optB88-vdW on rev-vdW-DF2 geometries gives an ordered monolayer of the thiol C12H10S (R-SH → RS* + ½ H2, R = biphenyl-4-yl) on bare Cu(100) (3.94 molecules per nm², 2 per cell) (remark: this kind of calculation missed its lab check; without the metal adatoms that real thiolates bind; such changes were mostly too negative; noisy by about 0.05 eV) a change in work function after coating (Δφ) of -1.31 eV.
rev-vdW-DF2 gives an ordered monolayer of the sulfonic acid C8H18O3S (R-SO3H → RSO3* + H*, R = octyl, H* on a surface anion) on clean (001) surface of monoclinic HfO2 (packing density 2.53 molecules/nm², 2 per supercell) (remark: this kind of calculation missed its lab check; such changes were mostly too negative; includes a rearrangement of the surface) a work function change upon coating (vacuum level shift, no band bending) of -1.32 eV.
BEEF-vdW on rev-vdW-DF2 geometries predicts that an ordered monolayer of the aminosilane C12H29NSi (O-H* + R-SiMe2(NMe2) → O-SiMe2R* + HNMe2, R = octyl) on surface-hydroxylated alpha-Al2O3(0001) with bridged OH groups at an areal density of 15.3 nm⁻² (packing density 2.56 molecules/nm², 2 per supercell) (remark: this kind of calculation missed its lab check; such changes were mostly too negative) has a work function change upon coating (vacuum level shift, no band bending) of 0.36 eV.
rev-vdW-DF2 gives an ordered monolayer of the sulfonic acid C4H10O3S (R-SO3H → RSO3* + ½ H2, R = butyl) on bare Ru(0001) (3.17 molecules per nm², 1 per cell) (remark: this kind of calculation missed its lab check; such changes were mostly too negative) a change in work function after coating (Δφ) of -2.39 eV.
BEEF-vdW on rev-vdW-DF2 geometries predicts that an ordered monolayer of the thiol C6H5F9S (R-SH → RS* + ½ H2, R = 1H,1H,2H,2H-perfluorohexyl) on bare Mo(110) (3.58 molecules per nm², 1 per cell) (remark: this kind of calculation missed its lab check; such changes were mostly too negative) has a change in work function after coating (Δφ) of 0.25 eV.
r2SCAN+rVV10 on rev-vdW-DF2 geometries predicts that an ordered monolayer of the alkyne C14H26 (Si-H* + R-C≡CH → Si-CH=CHR*, R = dodecyl) on (111) face of Si with one Si–H bond per top-layer atom (packing density 3.91 molecules/nm², 2 per supercell) (remark: this kind of calculation missed its lab check; such changes were mostly too negative) has a work function change upon coating (vacuum level shift, no band bending) of -0.99 eV.
BEEF-vdW on rev-vdW-DF2 geometries gives an ordered monolayer of the sulfonic acid C10H5F17O3S (R-SO3H → RSO3* + H*, R = 1H,1H,2H,2H-perfluorodecyl, H* on a surface anion) on clean (111) facet of Cu2O (packing density 2.15 molecules/nm², 2 per supercell) (remark: this kind of calculation missed its lab check; such changes were mostly too negative; a non-stoichiometric surface may be more stable; includes a rearrangement of the surface) a work function change upon coating (vacuum level shift, no band bending) of 0.10 eV.
rev-vdW-DF2 predicts that an ordered monolayer of the carboxylic acid C19H38O2 (R-COOH → RCOO* + ½ H2, R = octadecyl) on adsorbate-free Ag(111) surface (packing density 5.56 molecules/nm², 2 per supercell) (remark: this kind of calculation missed its lab check; such changes were mostly too negative) has a change in work function after coating (Δφ) of -0.33 eV.
optB88-vdW on rev-vdW-DF2 geometries predicts that an ordered monolayer of the thiol C7H8S (R-SH → RS* + ½ H2, R = benzyl) on adsorbate-free W(110) surface (packing density 4.04 molecules/nm², 2 per supercell) (remark: this kind of calculation missed its lab check; such changes were mostly too negative; noisy by about 0.05 eV) has a change in work function after coating (Δφ) of -1.53 eV.
r2SCAN+rVV10 on rev-vdW-DF2 geometries gives an ordered monolayer of the thiol C8H18S (R-SH → RS* + ½ H2, R = octyl) on adsorbate-free Rh(111) surface (packing density 5.36 molecules/nm², 1 per supercell) (remark: this kind of calculation missed its lab check; such changes were mostly too negative) a change in work function after coating (Δφ) of -1.96 eV.
r2SCAN+rVV10 on rev-vdW-DF2 geometries gives an ordered monolayer of the thiol C2H6S (R-SH → RS* + ½ H2, R = ethyl) on bare Ni(111) (3.85 molecules per nm², 1 per cell) (remark: this kind of calculation missed its lab check; such changes were mostly too negative) a change in work function after coating (Δφ) of -1.91 eV.
rev-vdW-DF2 predicts that an ordered monolayer of the phosphonic acid C6H7O3P (R-PO(OH)2 → RPO3H* + H*, R = phenyl, H* on a surface anion) on clean (001) surface of monoclinic WO3 (packing density 1.84 molecules/nm², 1 per supercell) (remark: this kind of calculation missed its lab check; such changes were mostly too negative; protons moved, so the layer isn't quite the equation's product) has a work function change upon coating (vacuum level shift, no band bending) of -1.24 eV.
optB88-vdW on rev-vdW-DF2 geometries gives an ordered monolayer of the phosphonic acid C10H6F17O3P (R-PO(OH)2 → RPO3H* + ½ H2, R = 1H,1H,2H,2H-perfluorodecyl) on adsorbate-free Ta(110) surface (packing density 3.72 molecules/nm², 2 per supercell) (remark: this kind of calculation missed its lab check; such changes were mostly too negative; noisy by about 0.05 eV) a change in work function after coating (Δφ) of -1.62 eV.
r2SCAN+rVV10 on rev-vdW-DF2 geometries predicts that an ordered monolayer of the carboxylic acid C7H6O2 (R-COOH → RCOO* + ½ H2, R = phenyl) on bare Co(0001) (3.81 molecules per nm², 2 per cell) (remark: this kind of calculation missed its lab check; such changes were mostly too negative) has a change in work function after coating (Δφ) of -1.66 eV.
rev-vdW-DF2 gives an ordered monolayer of the thiol C8H18S (R-SH → RS* + H*, R = octyl, H* on a surface anion) on bare anatase TiO2(101) slab (packing density 5.17 molecules/nm², 2 per supercell) (remark: this kind of calculation missed its lab check; such changes were mostly too negative; protons moved, so the layer isn't quite the equation's product) a work function change upon coating (vacuum level shift, no band bending) of -1.34 eV.
r2SCAN+rVV10 on rev-vdW-DF2 geometries predicts that an ordered monolayer of the thiol C10H5F17S (R-SH → RS* + H*, R = 1H,1H,2H,2H-perfluorodecyl, H* on a surface anion) on bare wurtzite ZnO(10-10) (packing density 2.39 molecules/nm², 2 per supercell) (remark: this kind of calculation missed its lab check; such changes were mostly too negative) has a work function change upon coating (vacuum level shift, no band bending) of -0.21 eV.
optB88-vdW on rev-vdW-DF2 geometries gives an ordered monolayer of the silanetriol C6H3F5O3Si (O-H* + R-Si(OH)3 → O-Si(OH)2R* + H2O, R = pentafluorophenyl) on silanol-terminated (101) alpha-cristobalite SiO2 with 4.9 Q³ Si-OH sites per nm² (packing density 2.45 molecules/nm², 1 per supercell) (remark: this kind of calculation missed its lab check; such changes were mostly too negative; the silanes aren't cross-linked) a work function change upon coating (vacuum level shift, no band bending) of 0.63 eV.
r2SCAN+rVV10 on rev-vdW-DF2 geometries predicts that an ordered monolayer of the phosphonic acid C8H19O3P (R-PO(OH)2 → RPO3* + H2, R = octyl) on adsorbate-free Au(111) surface (packing density 4.58 molecules/nm², 1 per supercell) (remark: this kind of calculation missed its lab check; such changes were mostly too negative; without the herringbone reconstruction) has a change in work function after coating (Δφ) of 0.30 eV.
rev-vdW-DF2 gives an ordered monolayer of the thiol C6H6S (R-SH → RS* + H*, R = phenyl, H* on a surface anion) on clean (-111) surface of monoclinic ZrO2 (packing density 4.51 molecules/nm², 2 per supercell) (remark: this kind of calculation missed its lab check; such changes were mostly too negative; protons moved, so the layer isn't quite the equation's product) a work function change upon coating (vacuum level shift, no band bending) of -1.02 eV.
rev-vdW-DF2 predicts that an ordered monolayer of the phosphonic acid C8H19O3P (R-PO(OH)2 → RPO3H* + ½ H2, R = octyl) on clean (100) facet of TiN (packing density 3.2 molecules/nm², 2 per supercell) (remark: this kind of calculation missed its lab check; such changes were mostly too negative) has a change in work function after coating (Δφ) of 0.32 eV.